{"formula": "gas-phase metathesis of B(CH3)3 with SiH3N(CH3)2 yielding B(CH3)2(N(CH3)2) and SiH3CH3", "xc": "transition-state theory with Eckart tunneling on PBE0-D3(BJ)//ωB97X-D3(BJ)", "remark": "not checked against measurements", "log10 of the rate constant in cm³ molecule⁻¹ s⁻¹ (100 °C, high-pressure limit)": -28.5, "log10 of the rate constant in cm³ molecule⁻¹ s⁻¹ (200 °C, high-pressure limit)": -26.0, "log10 of the rate constant in cm³ molecule⁻¹ s⁻¹ (300 °C, high-pressure limit)": -24.3, "log10 of the rate constant in cm³ molecule⁻¹ s⁻¹ (400 °C, high-pressure limit)": -23.1}
{"formula": "gas-phase reaction HF + SiCl(OSiH3)3 → HCl + SiF(OSiH3)3", "case": "second reactant: a molecular model of a chloride; surface modeled: silica", "xc": "transition-state theory with Eckart tunneling on r2SCAN-D4//ωB97X-D3(BJ)", "remark": "not checked against measurements", "log10 of the rate constant in cm³ molecule⁻¹ s⁻¹ (100 °C, high-pressure limit)": -28.2, "log10 of the rate constant in cm³ molecule⁻¹ s⁻¹ (200 °C, high-pressure limit)": -25.1, "log10 of the rate constant in cm³ molecule⁻¹ s⁻¹ (300 °C, high-pressure limit)": -23.1, "log10 of the rate constant in cm³ molecule⁻¹ s⁻¹ (400 °C, high-pressure limit)": -21.6}
{"formula": "the gas-phase abstraction Ti(N(CH3)2)3Cp + CH3 → Ti(CH3NCH2)(N(CH3)2)2Cp + CH4", "xc": "transition-state theory with Eckart tunneling on ωB97M-V//ωB97X-D3(BJ)", "remark": "not checked against measurements", "log10 of the rate constant in cm³ molecule⁻¹ s⁻¹ (100 °C, high-pressure limit)": -17.7, "log10 of the rate constant in cm³ molecule⁻¹ s⁻¹ (200 °C, high-pressure limit)": -16.9, "log10 of the rate constant in cm³ molecule⁻¹ s⁻¹ (300 °C, high-pressure limit)": -16.3, "log10 of the rate constant in cm³ molecule⁻¹ s⁻¹ (400 °C, high-pressure limit)": -15.9}
{"formula": "protolytic ligand substitution of ZrCl4(g) with CH3C(O)OH(g) that produces Zr(CH3C(O)O)Cl3(g) and releases HCl(g)", "xc": "transition-state theory with Eckart tunneling on r2SCAN-D4//ωB97X-D3(BJ)", "remark": "the same calculation in ωB97M-V missed its lab check on rates", "log10 of the rate constant in cm³ molecule⁻¹ s⁻¹ (100 °C, high-pressure limit)": -13.8, "log10 of the rate constant in cm³ molecule⁻¹ s⁻¹ (200 °C, high-pressure limit)": -14.0, "log10 of the rate constant in cm³ molecule⁻¹ s⁻¹ (300 °C, high-pressure limit)": -14.0, "log10 of the rate constant in cm³ molecule⁻¹ s⁻¹ (400 °C, high-pressure limit)": -14.0}
{"formula": "gas-phase MoO2F2 + HN(CH3)2 ⟶ MoO2(N(CH3)2)F + HF", "xc": "transition-state theory with Eckart tunneling on PBE0-D3(BJ)//ωB97X-D3(BJ)", "remark": "the same calculation in ωB97M-V missed its lab check on rates", "log10 of the rate constant in cm³ molecule⁻¹ s⁻¹ (100 °C, high-pressure limit)": -17.4, "log10 of the rate constant in cm³ molecule⁻¹ s⁻¹ (200 °C, high-pressure limit)": -16.8, "log10 of the rate constant in cm³ molecule⁻¹ s⁻¹ (300 °C, high-pressure limit)": -16.3, "log10 of the rate constant in cm³ molecule⁻¹ s⁻¹ (400 °C, high-pressure limit)": -16.0}
{"formula": "gas-phase proton-transfer reaction B(CH3)2(OCH3) + CH3OH → B(CH3)(OCH3)2 + CH4", "xc": "transition-state theory with Eckart tunneling on ωB97M-V//ωB97X-D3(BJ)", "remark": "this method missed its lab check on rates", "log10 of the rate constant in cm³ molecule⁻¹ s⁻¹ (100 °C, high-pressure limit)": -31.0, "log10 of the rate constant in cm³ molecule⁻¹ s⁻¹ (200 °C, high-pressure limit)": -27.7, "log10 of the rate constant in cm³ molecule⁻¹ s⁻¹ (300 °C, high-pressure limit)": -25.5, "log10 of the rate constant in cm³ molecule⁻¹ s⁻¹ (400 °C, high-pressure limit)": -23.8}
{"formula": "exchange reaction SiH(CH3)3(g) + GeH4(g) → SiH2(CH3)2(g) + GeH3CH3(g)", "xc": "transition-state theory with Eckart tunneling on PBE0-D3(BJ)//ωB97X-D3(BJ)", "remark": "not checked against measurements", "log10 of the rate constant in cm³ molecule⁻¹ s⁻¹ (100 °C, high-pressure limit)": -57.1, "log10 of the rate constant in cm³ molecule⁻¹ s⁻¹ (200 °C, high-pressure limit)": -47.9, "log10 of the rate constant in cm³ molecule⁻¹ s⁻¹ (300 °C, high-pressure limit)": -41.8, "log10 of the rate constant in cm³ molecule⁻¹ s⁻¹ (400 °C, high-pressure limit)": -37.6}
{"formula": "gas-phase proton-transfer reaction TiI4 + PH3 → Ti(PH2)I3 + HI", "xc": "transition-state theory with Eckart tunneling on r2SCAN-D4//ωB97X-D3(BJ)", "remark": "the same calculation in ωB97M-V missed its lab check on rates", "log10 of the rate constant in cm³ molecule⁻¹ s⁻¹ (100 °C, high-pressure limit)": -32.4, "log10 of the rate constant in cm³ molecule⁻¹ s⁻¹ (200 °C, high-pressure limit)": -28.2, "log10 of the rate constant in cm³ molecule⁻¹ s⁻¹ (300 °C, high-pressure limit)": -25.4, "log10 of the rate constant in cm³ molecule⁻¹ s⁻¹ (400 °C, high-pressure limit)": -23.4}
{"formula": "the gas-phase abstraction SiH(N(CH3)2)3 + NH2 → SiH(N(CH2)(CH3))(N(CH3)2)2 + NH3", "xc": "transition-state theory with Eckart tunneling on r2SCAN-D4//ωB97X-D3(BJ)", "log10 of the rate constant in cm³ molecule⁻¹ s⁻¹ (100 °C, high-pressure limit)": -11.2, "log10 of the rate constant in cm³ molecule⁻¹ s⁻¹ (200 °C, high-pressure limit)": -11.6, "log10 of the rate constant in cm³ molecule⁻¹ s⁻¹ (300 °C, high-pressure limit)": -11.8, "log10 of the rate constant in cm³ molecule⁻¹ s⁻¹ (400 °C, high-pressure limit)": -11.9}
{"formula": "the gas-phase reaction Hf(MeCp)2(CH3)2 + cyclo[OSiH2OSiH2] → Hf(OSiH2OSiH2(cyclo[C(CH3)CHCHCHCH]))(MeCp)(CH3)2", "case": "second reactant: a molecular model of a siloxane ring of two Si; surface modeled: silica", "xc": "transition-state theory with Eckart tunneling on PW6B95-D3(BJ)//ωB97X-D3(BJ)", "remark": "not checked against measurements; part of the path wasn't followed, so the barrier may be higher", "log10 of the rate constant in cm³ molecule⁻¹ s⁻¹ (100 °C, high-pressure limit)": -27.1, "log10 of the rate constant in cm³ molecule⁻¹ s⁻¹ (200 °C, high-pressure limit)": -24.6, "log10 of the rate constant in cm³ molecule⁻¹ s⁻¹ (300 °C, high-pressure limit)": -23.0, "log10 of the rate constant in cm³ molecule⁻¹ s⁻¹ (400 °C, high-pressure limit)": -21.8}
{"formula": "abstraction reaction SiF4 + GeH3 → SiF3 + GeH3F in the gas phase", "xc": "transition-state theory with Eckart tunneling on ωB97M-V//ωB97X-D3(BJ)", "log10 of the rate constant in cm³ molecule⁻¹ s⁻¹ (100 °C, high-pressure limit)": -36.2, "log10 of the rate constant in cm³ molecule⁻¹ s⁻¹ (200 °C, high-pressure limit)": -31.2, "log10 of the rate constant in cm³ molecule⁻¹ s⁻¹ (300 °C, high-pressure limit)": -27.9, "log10 of the rate constant in cm³ molecule⁻¹ s⁻¹ (400 °C, high-pressure limit)": -25.6}
{"formula": "the gas-phase protolysis SiH3N(CH3)2 + CH3C(O)OH → SiH3OC(CH3)(O) + HN(CH3)2", "xc": "transition-state theory with Eckart tunneling on CCSD(T)//ωB97X-D3(BJ)", "remark": "the same calculation in ωB97M-V missed its lab check on rates; overstated, as the saddle lies below the reactants", "log10 of the rate constant in cm³ molecule⁻¹ s⁻¹ (100 °C, high-pressure limit)": -12.7, "log10 of the rate constant in cm³ molecule⁻¹ s⁻¹ (200 °C, high-pressure limit)": -13.2, "log10 of the rate constant in cm³ molecule⁻¹ s⁻¹ (300 °C, high-pressure limit)": -13.6, "log10 of the rate constant in cm³ molecule⁻¹ s⁻¹ (400 °C, high-pressure limit)": -13.8}